Simulation summary

Formula, Case, Method, Remark, "log10 of the net rate per site in s⁻¹ at 150 °C, ignoring competing reactions", "log10 of the net rate per site in s⁻¹ at 250 °C, ignoring competing reactions", "log10 of the net rate per site in s⁻¹ at 350 °C, ignoring competing reactions"
OH-terminated amorphous HfO2 (6.7 OH nm⁻²), "reaction [C7H7N]H* + Hf(NMe2)4 → [C7H7N]Hf(NMe2)3* + HNMe2 (Hf(NMe2)4 = tetrakis(dimethylamido)hafnium) at a full inhibitor layer of p-toluidine (bound by toluidine + OH* → C7H8N* + H2O; 4.2 per nm²), less one molecule per cell,, lateral cell area 1.19 nm², under 10 Pa of gas", transition-state theory on HSE06-D3(BJ)//r2SCAN+rVV10, not checked against measurements; an unconfirmed saddle; one patch of a glass that a learned potential made; other bonds change too; with estimated vibrations, -22.7, -19.6, -17.4
clean TiN(100) surface, "reaction [C4H9S]* + LaCp3 → C5H5* + [C4H9S]La(C5H5)2 (LaCp3 = tris(cyclopentadienyl)lanthanum) at a full inhibitor layer of butanethiol (bound by BuSH → C4H9S* + ½ H2; 5.6 per nm²), lateral cell area 1.78 nm², under 10 Pa of gas", transition-state theory on optB88-vdW//r2SCAN+rVV10, "not checked against measurements; an inhibitor lifts off the surface, over an unknown barrier; from a constrained structure, not a true saddle; the final products' energy is unknown; the reference layer relaxed to a lower form; with estimated vibrations", -47.0, -38.3, -32.3